DFT results

At the r2SCAN meta-GGA level, an Ir atom inserted into amorphous InGaZnO4 (q = -1, average of the lowest-energy sites of the cells) (remark: this method missed its lab check; a learned potential made the glass; charge or spin leaves the guest in some cells) shows a minimum interatomic distance to Ir of 2.02 angstrom.
According to r2SCAN meta-GGA, an Ir atom inserted into amorphous Al2SiO5 (q = 0, average of the lowest-energy sites of the cells) (remark: this method missed its lab check; a learned potential made the glass) has a minimum interatomic distance to Ir of 2.01 angstrom.
According to r2SCAN meta-GGA, an extra Ir atom in amorphous La2Hf2O7 (charge +3, mean over cells' lowest sites) (remark: this method missed its lab check; a learned potential made the glass) has a minimum interatomic distance to Ir of 1.89 angstrom.
At the r2SCAN meta-GGA level, an Ir atom inserted into amorphous Si2N2O (q = +1, average of the lowest-energy sites of the cells) (remark: this method missed its lab check; a learned potential made the glass; the guest binds to a flaw of the glass in some cells) shows a minimum interatomic distance to Ir of 1.94 angstrom.